{"formula": "HfW2TiO8", "sg": "Cmmm, no. 65", "case": "-0.5% uniaxial deformation along [001]", "xc": "r2SCAN", "density of states N(E) averaged over approximately E_F ± 0.4 eV [states/eV per atom]": 0.376, "strain energy E_s [meV atom⁻¹]": 0.369, "stress along the uniaxial loading direction (positive for tension) [GPa]": -1.941}
{"formula": "Sb3Ga3N4As2", "sg": "P3m1, no. 156", "xc": "PBEsol", "density of states N(E) averaged over approximately E_F ± 0.4 eV [states/eV per atom]": 0.297}
{"formula": "CdHgTe2", "sg": "P4/mmm, no. 123", "xc": "TPSS", "density of states N(E) averaged over approximately E_F ± 0.4 eV [states/eV per atom]": 0.397}
{"formula": "RuCo2NiSi8", "sg": "Cm, no. 8", "case": "at a pressure of 8 GPa", "xc": "LDA", "density of states N(E) averaged over approximately E_F ± 0.4 eV [states/eV per atom]": 0.332}
{"formula": "Zr3WGe3Si5", "sg": "P2", "xc": "PBEsol", "density of states N(E) averaged over approximately E_F ± 0.4 eV [states/eV per atom]": 0.287}
{"formula": "Ti3V3Al2C4", "sg": "P3m1, no. 156", "case": "keeping the Ti3Ta3Al2C4 lattice", "xc": "PBEsol", "density of states N(E) averaged over approximately E_F ± 0.4 eV [states/eV per atom]": 0.496}
{"formula": "WNb3S7Se", "sg": "P3m1, no. 156", "case": "biaxial ε_∥ = -0.5%, (0001) plane", "xc": "optB88-vdW", "remark": "doubtful", "density of states N(E) averaged over approximately E_F ± 0.4 eV [states/eV per atom]": 0.540}
{"formula": "simple cubic Sb", "xc": "WC", "density of states N(E) averaged over approximately E_F ± 0.4 eV [states/eV per atom]": 0.518}